Simulation summary

Calculations on Cl1 Sb1 Se1 (space group C2/m) with r²SCAN+D4 yield a heat of formation of -0.61 eV atom⁻¹.

Calculations on Po2 Tl1 (space group I4/mmm) with r²SCAN+rVV10 yield a lowest plasma energy E_p over electric-field directions of 0.79 eV, a solar absorptance of a flat surface of 33 %, a quasi-static Q_LSPR (−ε_1/ε_2) at 633 nm of 1.73, a 633 nm reflectivity of 71 %, a visible light transmittance of a film 10 nm thick of 75 % and a polarization-dependent reflectance difference (633 nm) of 57 points.

With r²SCAN+rVV10, we obtain for As1 Hf2 Rb1 S3 (space group Cm) a heat of formation of -1.57 eV atom⁻¹.

With r²SCAN, we obtain for Li2Mg4S5 (space group P-3m1) a heat of formation of -1.61 eV atom⁻¹.

Calculations on chalcopyrite ZnGeAs2 (space group I-42d) with DD-r²SCANH with spin-orbit coupling yield a DD-r²SCANH direct–fundamental gap difference E_g,dir − E_g of 0.00 eV.

Measurements on V2O5 (Pmmn) find a refractive index of 2.42. Calculations on zeta-vanadia (space group C2/m) with r²SCAN, of the electrons alone, at long wavelengths yield a Δn of 0.420 and a n of 2.260.

Experiment gives TaSbO4 (Pna21) a density of 7.46 g/cm³ (stibiotantalite). With r²SCAN, we obtain for stibiotantalite (TaSbO4) a mass density of 7.49 g cm⁻³, a formation energy with respect to competing phases of -35 meV/atom and a cohesive energy per atom of 6.07 eV atom⁻¹.

With r²SCAN, we obtain for I2 In1 Na1 (space group R-3m) a r2SCAN high-frequency relative permittivity of 4.60.

With anisotropic Eliashberg theory in PBEsol, we obtain for Hg3 Lu1 (space group Cmcm) a T_c (aniso. Eliashberg) of 0.7 K.

Calculations on thenardite (Na2SO4) (space group Fddd) with r²SCAN yield an electronic dielectric constant of 2.21.

Calculations on Sc4AsS3 (space group I4/mmm) with r²SCAN yield a solar absorptance of a flat surface of 43 % and a visible light transmittance of a film 200 nm thick of 3 %.

Calculations on Mg1 Rb1 Sb1 (space group P6_3/mmc) with r²SCAN+rVV10 yield an atomic volume of 36.9 Å3/atom.

Calculations on B4 Ta1 Y1 (space group Cmmm) with r²SCAN yield a total magnetic moment per atom of 0.00 μB per atom.

Calculations on Hg1 Ra1 S1 Te1 (space group P6_3mc) with r²SCAN yield a calculated Kane energy at the minimum direct band gap of 7.07 eV and a calculated energy of the absorption threshold above the fundamental gap of 0.14 eV.

Calculations on Ga2Si4O11 (space group P1) with r²SCAN yield a heat of formation of -2.71 eV atom⁻¹.

Calculations on Bi1 K1 Rb2 (space group P6_3/mmc) with r²SCAN+rVV10 yield an atomic volume of 48.0 Å3/atom.

Calculations on pyrochlore neodymium dititanate with HSE (remark: 4f levels left out) yield a calculated smallest valence-to-conduction band separation at the same k-point of 4.47 eV.

Calculations on Ag1 I4 O12 Rb1 (space group P1) with r²SCAN yield a mass density of 4.82 g cm⁻³, a formation energy with respect to competing phases of 22 meV/atom and a cohesive energy per atom of 2.81 eV atom⁻¹.

Calculations on H1 Rh1 Ta3 (space group P4_2/mmc) with r²SCAN+rVV10 yield a total magnetic moment per atom of 0.00 μB per atom.

With r²SCAN, we obtain for Nb1 Ni6 Te2 (space group I4mm) a heat of formation of -0.18 eV atom⁻¹.

Calculations on AcSiBr (space group P-3m1) with GGA-PBE yield a heat of formation of -1.27 eV atom⁻¹.

With HSE, we obtain for Ba2 Cl1 Sb1 (space group R-3m) a calculated smallest valence-to-conduction band separation at the same k-point of 1.54 eV.

Calculations on Ag1 As1 Si1 (space group R3m) with HSE yield a calculated VBM–CBM gap of 1.27 eV.

Measurements on PbGeO3 (phase not stated) find a density of 6.54 g/cm³ (single crystal). With r²SCAN, we obtain for cubic perovskite lead metagermanate a mass density of 9.61 g cm⁻³, a formation energy with respect to competing phases of 177 meV/atom and a cohesive energy per atom of 4.51 eV atom⁻¹.